Calculations on CGeSi2 (space group No. 115) (at 10 GPa) with MS-PBEl yield a density of states within about 0.2 eV of the Fermi level of 0.176 states/eV per atom and a mean Fermi velocity of 4.934 10⁵ m/s. With WC, we obtain for PbPt5 (space group No. 65) a density of states within about 0.2 eV of the Fermi level of 0.943 states/eV per atom. With DFT (r2SCAN), we obtain for CoFe3Pd2 (space group No. 123) (on the lattice of Fe3CoNi2) a density of states within about 0.2 eV of the Fermi level of 0.731 states/eV per atom, a spin polarisation near the Fermi level of -64.72 % and a largest spin moment on one atom of 3.048 μB. Calculations on CN2V3 (space group No. 71) with DFT (PBEsol) yield a density of states within about 0.2 eV of the Fermi level of 0.690 states/eV per atom, a shear modulus (Hill average) of 185.9 GPa, a Young's modulus (Hill average) of 470.1 GPa, a Poisson's ratio (Hill average) of 0.264, a longitudinal speed of sound in a polycrystal of 9.642 km/s and a transverse speed of sound in a polycrystal of 5.460 km/s. Calculations on TiNiCuAl (space group F-43m) (+1% biaxial strain in the (001) plane) with DFT-LDA yield a density of states within about 0.2 eV of the Fermi level of 0.523 states/eV per atom and a mean Fermi velocity of 3.104 10⁵ m/s. Calculations on In2La3Zn (space group No. 123) with DFT (PBEsol) yield a density of states within about 0.2 eV of the Fermi level of 0.869 states/eV per atom, a shear modulus (Hill average) of 23.14 GPa, a Young's modulus (Hill average) of 60.46 GPa, an elastic constant C11 of 67.08 GPa, an elastic constant C12 of 40.28 GPa and an elastic constant C13 of 47.09 GPa. With DFT (r2SCAN), we obtain for GaSbSn (space group No. 164) (-3% uniaxial strain along [1-100]) a density of states within about 0.2 eV of the Fermi level of 0.026 states/eV per atom, an energy relative to the unstrained cell of 6.345 meV/atom and a uniaxial stress, positive in tension of -2.122 GPa. Calculations on CNb2Sb (space group No. 194) (on the lattice of Hf2CSb) with DFT (PBEsol) yield a density of states within about 0.2 eV of the Fermi level of 0.692 states/eV per atom. With DFT (r2SCAN), we obtain for HfTi3Mo2Pt2 (space group I4mm) (+2.4% biaxial strain in the (110) plane) a density of states within about 0.2 eV of the Fermi level of 0.596 states/eV per atom, an energy relative to the unstrained cell of 14.76 meV/atom and a mean in-plane stress, positive in tension of 6.199 GPa. Calculations on Ca2ZnCd3Ga2Al2 (space group C2) with DFT (PBEsol) yield a density of states within about 0.2 eV of the Fermi level of 0.330 states/eV per atom. With vdW-DF-cx, we obtain for Cu2S3TeV (space group No. 8) (+1.5% biaxial strain in the (001) plane, other dimensions held) a density of states within about 0.2 eV of the Fermi level of 0.559 states/eV per atom, an energy relative to the unstrained cell of 2.715 meV/atom and a mean in-plane stress, positive in tension of 1.290 GPa. Calculations on CoCrNb (space group No. 74) (at 12 GPa) with optB88-vdW yield a density of states within about 0.2 eV of the Fermi level of 1.317 states/eV per atom. Calculations on S2Te2WZr (space group No. 156) (at 6 GPa) with rev-vdW-DF2 yield a density of states within about 0.2 eV of the Fermi level of 0.562 states/eV per atom. With DFT (r2SCAN), we obtain for CGeMoSn (space group No. 115) a density of states within about 0.2 eV of the Fermi level of 0.420 states/eV per atom. With DFT (r2SCAN), we obtain for HfMnNb2 (space group No. 71) a density of states within about 0.2 eV of the Fermi level of 0.744 states/eV per atom and a mean Fermi velocity of 4.156 10⁵ m/s. Calculations on FeGeNi2 (space group No. 225) with hybrid DFT (HSE06) yield a density of states within about 0.2 eV of the Fermi level of 0.336 states/eV per atom, a spin polarisation near the Fermi level of -16.21 % and a largest spin moment on one atom of 3.385 μB.